We ran r2SCAN on FeNi6Sb (space group P-6m2) and found that its absolute value of the spin moment μS at the Fe site (SOC included) is 3.28 μB, its absolute value of the spin moment μS at the Ni site (SOC included) is 0.49 μB and its total spin magnetization with SOC is 5.84 μB per formula unit. When Br8Co2CsHg (space group R-3) is calculated with r2SCAN+U+rVV10, the absolute value of the spin moment μS at the Co site (SOC included) is 2.58 μB. We ran r2SCAN+rVV10 on Ce3GeS8Tl3 (space group R-3m) and found that its absolute value of the spin moment μS at the Ce site (SOC included) is 0.38 μB and its total spin magnetization with SOC is 0.95 μB per formula unit. We ran r2SCAN on Ca2Ir3Zn (space group R-3m) and found that its absolute value of the spin moment μS at the Ir site (SOC included) is 0.00 μB. When Hf3Fe8Si (space group R3m) is calculated with r2SCAN, the absolute value of the spin moment μS at the Hf site (SOC included) is 0.52 μB, the absolute value of the spin moment μS at the Fe site (SOC included) is 2.44 μB and the total spin magnetization with SOC is 15.85 μB per formula unit. We ran r2SCAN on Ba3Bi2O9Pu (space group P-3m1) and found that its absolute value of the spin moment μS at the Pu site (SOC included) is 2.02 μB. When Cl2CuO2Pb2 (space group I4/mmm) is calculated with r2SCAN+U+rVV10, the absolute value of the spin moment μS at the Cu site (SOC included) is 0.61 μB. When HfMn10Si2 (space group Cmcm) is calculated with r2SCAN, the absolute value of the spin moment μS at the Hf site (SOC included) is 0.36 μB and the total spin magnetization with SOC is 4.20 μB per formula unit. When Ga2Hf2Ta (space group P4/mbm) is calculated with r2SCAN, the absolute value of the spin moment μS at the Ta site (SOC included) is 0.36 μB. When IrMgRhV (space group P4mm) is calculated with r2SCAN, the absolute value of the spin moment μS at the V site (SOC included) is 0.78 μB and the total spin magnetization with SOC is 0.85 μB per formula unit. When Fe2I8Pt (space group C2/m) is calculated with r2SCAN+U+rVV10, the absolute value of the spin moment μS at the Fe site (SOC included) is 3.75 μB. We ran r2SCAN+rVV10 on AgBiCl6Cs (space group C2) and found that its absolute value of the spin moment μS at the Ag site (SOC included) is 0.40 μB.